When stishovite (SiO2) (P42/mnm) is calculated with PBE (remark: doubtful: it includes the strain energy of another functional's geometry), the energy relative to the Cmce structure is 158.4 meV/atom.